Computed values

According to DFT (r2SCAN), the (001) face of Ba₂SnBi₂ (Immm) (5.1 Å film) has a surface energy of 0.7 J/m2.
At the DFT (LDA) level, the (101) face of BaIn₂Te₄ (P4/nbm) (10.9 Å film) (remark: doubtful: it includes the strain energy of another functional's geometry) shows a surface energy of 0.5 J/m2.
At the r2SCAN+rVV10 level, the (100) face of Co₃Ni₂O₈ (C2/m) (4.4 Å film) (remark: doubtful: it includes the strain energy of another functional's geometry) shows a surface energy of 1.2 J/m2.
According to DFT (PBEsol), the (100) face of Bi₃SbS₆ (Cmc2₁) (10.9 Å film) (remark: doubtful: the cells may differ in a second way, such as a distortion that only some of them made, so their differences needn't come from the stated change) has a surface energy of 0.1 J/m2.
At the EAM (force field) level, the (110) face of Ag₇Cu₃ (P4mm) (4.0 Å film) shows a surface energy of 1.1 J/m2.
According to hybrid DFT (HSE06), the (100) face of La₃Pt₃Ni (Imm2) (6.0 Å film) (remark: doubtful: it includes the strain energy of another functional's geometry) has a surface energy of 1.2 J/m2.
At the DFT (r2SCAN) level, the (100) face of Y₂Au₂Bi (P4/mbm) (11.8 Å film) shows a surface energy of 1.1 J/m2.
According to hybrid DFT (HSE06), the (112̄0) face of BaZnGa (P6₃/mmc) (4.4 Å film) (remark: doubtful: it includes the strain energy of another functional's geometry) has a surface energy of 0.6 J/m2.
At the DFT (r2SCAN) level, the (110) face of YScZnIn (F4̄3m) (7.5 Å film) shows a surface energy of 1.1 J/m2.
At the EAM (force field) level, the (112̄0) face of Mg₃Pd (P6₃/mmc) (4.6 Å film) shows a surface energy of 0.4 J/m2.
According to HISS+SOC, the (110) face of MgTaPt₂ (P4/mmm) (8.1 Å film) (remark: doubtful: it includes the strain energy of another functional's geometry) has a surface energy of 2.2 J/m2.
At the optB88-vdW level, the (010) face of Sr₆GeN₂ (C2/m) (7.9 Å film) (remark: doubtful: it includes the strain energy of another functional's geometry) shows a surface energy of 0.5 J/m2.
According to r2SCAN+rVV10, the (010) face of NbRu₂NiAl₂ (Amm2) (8.4 Å film) has a surface energy of 2.4 J/m2.
At the DFT (PBEsol) level, the (110) face of V₃Mo₂Rh (P4/mmm) (6.4 Å film) shows a surface energy of 2.9 J/m2.
At the SCAN+rVV10 level, the (112̄0) face of Li₂Ba₂PSb (P6̄m2) (7.0 Å film) (remark: doubtful: it includes the strain energy of another functional's geometry) shows a surface energy of 0.8 J/m2.
At the DFT (LDA) level, the (100) surface of Sr2IrNiO6 (I4/m) (5.5 Å film) (remark: doubtful: it includes the strain energy of another functional's geometry) shows a surface energy of 1.3 J/m2.